r²SCAN run on SiC (F-43m), V on Si's site at the perfect screw dislocation, Burgers vector 1/2⟨110⟩, line along ⟨110⟩, core structure: glide set, reconstructed with a double period, one defect per 12.3 Å of line (remark: this method missed its lab check in Si) finished: defect–dislocation binding energy at EF = EV + 0.28 eV, positive for attraction = 0.85 eV, defect–dislocation binding energy at EF = EV + 1.72 eV, positive for attraction = 1.26 eV
RPBE on r2SCAN geometries run on Ti2AlC (P63/mmc), Zn migration by the vacancy mechanism, on Al's site, paired with a vacancy of Al (remark: not checked against measurements; activation energies built on it missed their lab check) finished: in-plane migration barrier, (001) plane = 0.82 eV, highest saddle-point energy for solute jumps, relative to the most stable solute–vacancy pair = 0.56 eV